formula & space group & system & functional & remark & surface energy [J/m²] \\
\hline
AgCuAl$_{2}$ (11$\bar{2}$0) surface & R3m & film thickness 7.2 Å & DFT-PBE & - & 0.98 \\
Fe3Ni2 & Immm & (001) surface, 20.0 Å film & vdW-DF-cx & doubtful: it includes the strain energy of another functional's geometry & 3.09 \\
WMo$_{2}$ (110) surface & I4/mmm & film thickness 6.7 Å & DFT (r2SCAN) & - & 3.26 \\
nickel trialuminide (NiAl$_{3}$) & R$\bar{3}$m & (11$\bar{2}$0)-oriented surface, film thickness 4.3 Å & DFT-PBEsol & - & 1.62 \\
InGa2Al2As5 & Cm & (010) surface, 8.2 Å film & DFT-PBE & - & 0.58 \\
titanium monosilicide (TiSi) & Cmmm & (100)-oriented surface, film thickness 3.6 Å & SevenNet-l3i5 (machine-learned potential) & - & 1.49 \\
Mg$_{2}$SSe (11$\bar{2}$0) surface & P3m1 & film thickness 10.3 Å & SCAN & doubtful: it includes the strain energy of another functional's geometry & 0.58 \\
CdAl$_{2}$ (100) surface & Immm & film thickness 13.0 Å & MACE-MPA-0 (machine-learned potential) & - & 0.58 \\